Calculated properties

compound & symmetry & theory & mean atomic volume [Å³ per atom] \\
\hline
InTiF$_4$ & P$\bar{4}$3m & MACE-MPA-0 (machine-learned potential) & 22 \\
ordered Sn$_{0.5}$Ge$_{0.5}$ & F$\bar{4}$3m & SevenNet-0 (machine-learned potential) & 30 \\
Al$_4$NPAs$_2$ & Pmm2 & PBE+D3(BJ) & 20 \\
Al2GaP3 & Imm2 & GFN1-xTB (tight binding) & 22 \\